Simulation summary

formula & system & functional & remark & result \\
\hline
bare GaAs (110) substrate & surface Ga atom (bonded to 3 As, and to Cl of the adsorbate; 0.4 Å below the adsorbate-free surface's top heavy atom) beside intact adsorbed AlMe2Cl, surface concentration Γ = 0.74 nm⁻² & PBEsol ΔSCF on r2SCAN+rVV10 geometries & its lab check passed, but had no case like this & EB(Ga 2p3/2) − EB(substrate Ga 2p3/2) 0.12 eV \\
(NH2 + H)/GaN(10-10) (one Ga-NH2 bond per top Ga, one N-H bond per top N) & surface Ga atom (bonded to 3 N, and to S of the adsorbate; 1.8 Å below the adsorbate-free surface's top heavy atom) beside the adsorbed product of the step NH2* + H2S → SH* + NH3, surface concentration Γ = 1.01 nm⁻² & PBEsol ΔSCF on r2SCAN+rVV10 geometries & its lab check passed, but had no case like this; the product may have lower forms & EB(Ga 2p3/2) − EB(substrate Ga 2p3/2) 0.29 eV \\
hydroxylated α-cristobalite SiO2(101) (single silanols, 4.9 OH/nm²) & Ga atom (in C2H7GaN; bonded to N and C, and to 2 O of the surface) of the adsorbed product of the step O-GaEt2* + NH3 → O-GaEt(NH2)* + C2H6 (earlier: GaEt3 binds at O-H and loses Et as C2H6), surface concentration Γ = 0.61 nm⁻² & PBEsol ΔSCF on r2SCAN+rVV10 geometries & not checked against measurements; the product may have lower forms & gallium 2p3/2 core-level binding-energy shift relative to gas-phase TEG Ga bonded to 3 C 0.70 eV \\
bare β-Ga2O3(010) & surface Ga atom (bonded to 3 O, and to N of the adsorbate; level with the adsorbate-free surface's top heavy atom) beside intact adsorbed SiMe3(NMe2), coverage 0.73 per nm² & r2SCAN ΔSCF on r2SCAN+rVV10 geometries & its lab check passed, but had no case like this; the surface is metastable, as it has a lower form & EB(Ga 2p3/2) − EB(substrate Ga 2p3/2) -0.17 eV; initial-state component of the Ga 2p3/2 binding energy shift with respect to the substrate line -0.02 eV; ΔBE_final(Ga 2p3/2) vs. substrate peak -0.15 eV \\